Calculated properties

Within GGA-PBEsol, ScInGa$_2$O$_6$ (P$\bar{3}$m1, trigonal) is found to have a direction-averaged hole mass m$_h$ (harmonic mean) of 2.181 m0, a G$_H$ of 80.40 GPa, a Young's modulus E in the Hill approximation of 211.5 GPa, a c$_{11}$ of 290.0 GPa and a c$_{12}$ of 152.1 GPa. Within GGA-PBE, the (10-10) surface of InBi (P63/mmc) (14.4 Å film) (remark: doubtful: it includes the strain energy of another functional's geometry) is found to have a surface energy per unit area of 0.20 J m-2. Within GGA-PBE, a neutral Hf vacancy in Hf2Zr3N5 (C2/m) (30-atom cell) is found to have a DOS near E$_F$ (about ±0.4 eV) of 0.266 states/eV per atom. Neutral Va$_{O}$ (site 1 of 3) in ordered Zr$_{0.25}$Ti$_{0.75}$O$_2$ (C222, orthorhombic) (supercell size: 36 atoms) was studied in GGA-PBEsol (remark: doubtful), where its net μ$_{spin}$ per cell equals 0.258 Bohr magnetons and its largest local magnetic moment (spin contribution) equals 0.043 Bohr magnetons. Al4P3As (R3m) was studied in PBE+D3, where its conduction-band effective mass equals 0.33 m0. Within GGA-PBE, neutral Va$_{Ge}$ in ordered TiSi$_{0.5}$Ge$_{0.5}$ (C2/m, monoclinic) (+2.4% biaxial strain in the (001) plane of the ordered structure, 36-atom supercell) is found to have a mean outward NN displacement Δr around the defect of -0.079 angstrom and a largest atomic shift in the host crystal of 0.466 angstrom. Within GGA-PBEsol, the (110) surface of FeCoPtNi (Pmm2) (6.3 Å film) is found to have a workfunction of 5.24 eV. Within MS2, ordered Al$_{0.75}$In$_{0.25}$Sb (P$\bar{4}$3m, cubic) is found to have an atomic volume of 30.6 Å³/atom. Cu$_{Si}$ (next to 3 Ni and 6 Pd) in PdNiSi (P31m, trigonal) (1 of 9 replaced) was studied in PET-OMat-S (machine-learned potential), where its substitution energy E$_{sub}$ equals 1.56 eV. BiSb3 (Fm-3m) was studied in PET-OMat-S (machine-learned potential), where its ΔE$_f$ equals 0.26 eV per atom. Within HSEsol, the (010) surface of InTe (C2/m) (6.7 Å film) (remark: doubtful: the step to a band edge, which was taken from another method's bands, may not hold here) is found to have a CBM depth below vacuum of 4.68 eV. Within r²SCAN, neutral W$_{i}$ in Hf$_3$WAl$_2$C$_2$ (P3m1, trigonal) (relative to the pure elements, supercell of 32 atoms) is found to have a ΔE$_f$ of 2.00 eV. Li$_4$H$_8$O$_4$I$_3$Cl (Pm, monoclinic) was studied in GGA-PBEsol, where its average distance from I to its 2 nearest neighbors equals 2.512 angstrom. Sb substituting for Te (site 2 of 2) in Pb4SeTe3 (P4/mmm) (8.33% Sb) was studied in r²SCAN, where its a equals 4.550 angstrom, its lattice parameter c equals 12.91 angstrom, its average distance from the impurity site to the 6 nearest atoms equals 3.196 angstrom and its ΔV/V (per-atom volumes) equals -0.563 %. TiSn$_3$O$_8$ (C222, orthorhombic) was studied in GGA-PBE, where its G$_H$ equals 48.56 GPa, its Young's modulus E in the Hill approximation equals 131.6 GPa, its alloy formation enthalpy from the I41/amd parent compounds SnO$_2$ and TiO$_2$ equals 15.60 meV atom⁻¹, its ν$_{VRH}$ equals 0.355, its polycrystalline P-wave velocity equals 6.312 km s⁻¹ and its shear sound speed (polycrystalline) equals 2.996 km s⁻¹. Within GGA-PBEsol, S$_{N}$ in Sr$_2$CN$_2$Cl$_2$ (C2/m, monoclinic) (12.5% S doping) is found to have an a of 9.648 angstrom, a unit cell dimension b of 4.296 angstrom, a lattice parameter c of 7.315 angstrom, an avg. dopant–NN distance of 1.721 angstrom and a ΔV/V (per-atom volumes) of 3.627 %.